Li3Cl2At in No. 44 (+2.4% (001) biaxial strain) was studied in HSE06 hybrid DFT, where its V/N equals 25.2 A^3/atom.
CaReBr5Cl in No. 1 (cell parameters taken from CaMnBr5Cl) was studied in DFT-LDA, where its magnetic moment equals 0.38 μB/atom.
Within MS2, HfSc2Ru3 in P4/mmm (remark: doubtful: it includes the strain energy of another functional's geometry) is found to have an E_form of -0.65 eV per atom.
La2YScO6 in No. 187 was studied in r2SCAN+D3(BJ), where its average electronic part of the relative permittivity equals 3.540, its isotropically averaged refractive index n(λ → ∞) equals 1.881 and its extraordinary minus ordinary refractive index equals 0.239.
IrRh3 in Pm-3m was studied in r2SCAN+rVV10, where its V/N equals 13.7 A^3/atom.
Within MS-B86bl, CsReCl6 in No. 148 is found to have a N(E) within ~0.2 eV of E_F of 0.650 states/eV per atom, a spin polarization P close to the Fermi level of 100 % and a largest atomic spin magnetic moment of 1.629 μB.
Within r2SCAN meta-GGA, Sc6YInO12 in R-3 (on the lattice of Sc6YGaO12) (remark: without LO-TO splitting) is found to have a highest optical phonon frequency at Γ of 690 cm^-1.
NiSbO2 in No. 20 (uniaxial [100] strain of +3%) was studied in r2SCAN meta-GGA, where its theoretical E_g equals 0.00 eV.